Simulation summary

PBEsol+D3(BJ) predicts that cubic CsKNaAlH6 in F-43m has a calculated band gap of 2.31 eV.
LDA predicts that the rhombohedral YAlN2(11-20) surface in R-3m (6.4 Å thick film) has a calculated band gap of 1.34 eV.